formula, space group, case, theory, remark, result
"copper (111) (clean starting surface, added hydrogen coverage 4.6 nm⁻²)", -, "recoil ejection of CuH from the surface, outward-normal kick to the whole CuH group incl. shared ligands, 9 Cu-Cu, 1 Cu-H and 2 H-Cu bonds to the surface, Cu 0.91 Å below the highest atom, 0.66 nm² cell, 0 K, single trajectory at 5.276 eV recoil", r2SCAN molecular dynamics, -, F_restoring on CuH at t = 13.99 fs 0.82 eV/Å; F_restoring on CuH at t = 27.17 fs 0.76 eV/Å; F_restoring on CuH at t = 40.34 fs 1.88 eV/Å; F_restoring on CuH at t = 57.94 fs 2.15 eV/Å; F_restoring on CuH at t = 75.54 fs 1.90 eV/Å; F_restoring on CuH at t = 102.15 fs 0.22 eV/Å
boundary diffusion of H in hcp Ru along the (10-12)[1-210] symmetric tilt boundary, -, -, DFT-PBEsol, the same calculation in r2SCAN missed its lab check, energy of H in the substitutional position above its ground-state configuration there 1.38 eV; energy difference between interstitial H and the most stable state of H there 0.00 eV
β-PbF2(111) slab, -, "reaction Pb(HCOO)2* → Pb vacancy + Pb(HCOO)2(g) at a top Pb atom (originally bonded to 7 F), surface unit cell of 1.35 nm²", RPBE//r2SCAN+rVV10, not checked against measurements; may include a rearrangement of the surface; the vacancy's form may be peculiar to r2SCAN+rVV10, ΔE_des of the etch product 0.49 eV
hexagonal La2O3, P-3m1, "N_O–v_La center, charge +4, at a 4-fold site of O, C1 symmetry, local vibrational mode: the 2nd highest of 6", HSE06 at r2SCAN's lattice, "its lab check passed, but had no case like this", harmonic wavenumber ν̃ 1420 1/cm
amorphous Na2Si2O5, -, "one H2 molecule, at one cell's lowest site, centred 2.83 Å from the nearest atom of the undisturbed glass, closest contact H to O 2.53 Å", PBE0-D3(BJ) on r2SCAN+rVV10 geometries, not checked against measurements; a learned potential made the glass, "incorporation energy E_inc (free-gas reference, negative means bound) -0.21 eV"
ordered Mg0.5Zn0.5Se, P-4m2, "Re_Zn, alloy with ordered site occupancies", r2SCAN+rVV10, -, QTAIM charge of the Re atom with the defect in the +3 charge state 1.07 e; QTAIM charge of the Re atom with the defect in the +2 charge state 0.96 e; QTAIM charge of the Re atom with the defect in the +1 charge state 0.83 e; QTAIM charge of the Re atom with the defect in the -1 charge state 0.14 e
reactant complex of the gas-phase addition MoO2(acac)2 + BCl3 → MoO(BCl2O)(acac)2Cl, -, singlet; acac: acetylacetonate, ωB97X-V, -, Hirshfeld charge of the first reactant fragment 0.46 e
Ni(CH2CHCH2)2 on Si-terminated NiSi2(111) with a preadsorbed CH3 density of 5.2 × 10¹⁴ cm⁻², -, 1.15 nm² surface supercell, rev-vdW-DF2, -, net QTAIM charge on the adsorbate -1.30 e; Δφ on adsorption -0.38 eV; highest harmonic wavenumber of the adsorbate 3103 1/cm
"La-doped m-HfO2 (P21/c), 6.25 cat% La, with 1.56% compensating O vacancies", -, "on a (001) polar-phase template at 0% epitaxial strain, in its own energetically favored orientation, one Hf30La2O63 quasirandom configuration", r2SCAN+rVV10, -, "β 98.2 degrees; average volume per cation 34.56 Å³; average in-plane stress (positive = tensile, negative = compressive) -0.8 GPa"
"fluorinated wurtzite ZnO(10-10), with 11.9 F per nm²", -, "C atom (bonded to O and 2 C; one of 2 alike) of intact adsorbed acetylacetone (enol), coverage 0.75 per nm²", r2SCAN ΔSCF on r2SCAN+rVV10 geometries, "not checked against measurements; the surface is metastable, as it has a lower form; at best metastable, as a reacted form is lower; a bond of the surface opens; less sure, as electrons probably drifted into a level that the hole pulls down", "core-electron binding-energy shift of C 1s relative to C bonded to O and 2 C in Hacac vapour, C–O 1.25 Å, C–C 1.43 to 1.50 Å 0.99 eV; final-state (screening) part of the C 1s shift (relative to C bonded to O and 2 C in gaseous Hacac, C-O 1.25 Å, C-C 1.43 to 1.50 Å) -1.29 eV"
interstitially incorporated O2 molecule in amorphous indium-gallium oxide (In:Ga molar ratio of 1:5), -, void-adjacent site whose q = 0 configuration is triplet O2 with neither O metal-bound, HSE06 (relaxed in HSE06), "a learned potential made the glass; not checked against measurements, and a related check on crystals missed; one site in one model", effective correlation energy U_eff 0.52 eV
amorphous InGaZnO_x (In/Ga/Zn molar ratio 10/1/1), -, "In atom (bonded to 5 O at 2.07 to 2.18 Å), pristine structure from quench run 6", LAK on r2SCAN geometries, "such values missed their lab check, which had only other elements; a learned potential made the glass", ¹¹⁵In NQCC (C_Q) -128 MHz